{"formula": "Zn3S2Se", "sg": "Cm, No. 8", "case": "uniaxial [100] strain of -0.8%", "xc": "r2SCAN meta-GGA", "computed band gap [eV]": 2.3}
{"formula": "ordered SrHf0.5Zr0.5O3", "sg": "Fm-3m, No. 225", "xc": "r2SCANh", "computed band gap [eV]": 4.9}
{"formula": "Mg2CdSn2S5", "sg": "I4/mmm, No. 139", "xc": "vdW-DF-cx", "computed band gap [eV]": 0.0}
{"formula": "ordered Cd0.75Hg0.25O", "sg": "Pm-3m, No. 221", "xc": "r2SCAN meta-GGA", "computed band gap [eV]": 0.0}
{"formula": "ordered CdS0.625Se0.375", "sg": "Pm, No. 6", "case": "uniaxial [001] strain of +1%", "xc": "PBE+D3(BJ)", "computed band gap [eV]": 1.1}
{"formula": "YGePI2", "sg": "P-6m2, No. 187", "case": "at a pressure of 6 GPa", "xc": "HSE06 hybrid DFT", "computed band gap [eV]": 0.7}
{"formula": "WS2", "sg": "R3m, No. 160", "case": "at a pressure of 3 GPa", "observed": "WS2 (3R, R3m) at ambient pressure: optical gap 2.07 eV", "xc": "r2SCAN+rVV10", "computed band gap [eV]": 0.9}
{"formula": "SnSi2Ge3", "sg": "I-4m2, No. 119", "case": "shear strain of +3.6% between the [100] and [001] directions", "xc": "revPBE", "computed band gap [eV]": 0.0}
{"formula": "Sc2AlN3", "sg": "Immm, No. 71", "xc": "GGA-PBEsol", "computed band gap [eV]": 0.4}
{"formula": "B1 NaBr", "observed": "band gap 7.5 eV (NaCl structure)", "xc": "GW (G0W0 from PBE)", "computed band gap [eV]": 6.9}
{"formula": "Li2N2S3O3", "sg": "C2", "case": "+2% uniaxial strain along [100], other dimensions held", "xc": "GGA-PBE", "computed band gap [eV]": 0.5}
{"formula": "ordered Hf0.5Zr0.5GeO4", "sg": "Amm2, No. 38", "xc": "r2SCAN meta-GGA", "computed band gap [eV]": 1.6}
{"formula": "Ag5AsS4", "sg": "Cmc21, No. 36", "xc": "HSEsol", "computed band gap [eV]": 1.7}
{"formula": "Nb3WO8", "sg": "P2/m, No. 10", "case": "uniaxial ε_[010] = -3%, ε_⊥ = 0", "xc": "GGA-PBE", "computed band gap [eV]": 0.0}
{"formula": "ordered TiGe0.5Si1.5", "sg": "C2, No. 5", "case": "biaxial ε_∥ = -4.5%, (001) plane", "xc": "GGA-PBE", "computed band gap [eV]": 0.0}
{"formula": "ordered Hg0.5Cd0.5Se0.25S0.25Te0.5", "sg": "Pmm2, No. 25", "case": "with the lattice vectors of Hg2Zn2SeSTe2", "xc": "SCAN", "computed band gap [eV]": 0.0}
{"formula": "FeLa2BiO6", "sg": "R-3, No. 148", "xc": "GGA-PBEsol", "remark": "doubtful: the gap is so narrow that the bands may be crossed or inverted", "computed band gap [eV]": 0.1}
{"formula": "CsCl-type MgAu", "xc": "BLYP", "computed band gap [eV]": 0.0}
{"formula": "Pb3GeSn2", "sg": "Imm2, No. 44", "case": "biaxial ε_∥ = +3%, (010) plane", "xc": "r2SCAN meta-GGA", "computed band gap [eV]": 0.0}
{"formula": "hexagonal WN", "sg": "P-6m2, No. 187", "case": "uniaxial [1-100] strain of +3.6%", "xc": "GGA-PBEsol", "computed band gap [eV]": 0.0}
{"formula": "diamond (C)", "observed": "band gap 5.48 eV (diamond, 298 K)", "xc": "GW (G0W0 from PBE)", "computed band gap [eV]": 5.6}
{"formula": "LuCu4Al8", "sg": "I4/mmm, No. 139", "case": "+1% equibiaxial strain in (001), other strain components zero", "xc": "GGA-PBE", "computed band gap [eV]": 0.0}
{"formula": "CeLaTe6", "case": "freestanding sheet, biaxial strain ε_∥ = +0.5%", "xc": "GGA-PBEsol", "computed band gap [eV]": 0.0}
{"formula": "Bi4Te3SSe2", "sg": "Pm", "case": "-3% uniaxial strain along [001], other dimensions held", "xc": "HSE06@PBE", "computed band gap [eV]": 0.8}